{"compound": "tetragonal (P42/nmc) ZrO2:Gd,F with Gd at a cation-site fraction of 12.5% and F at an anion-site fraction of 6.25%", "system": "relaxed lattice parameters and positions (zero stress), one Zr28Gd4O60F4 SQS, no configurational averaging", "method": "r2SCAN+rVV10", "mean bond length of F [Å]": 2.204}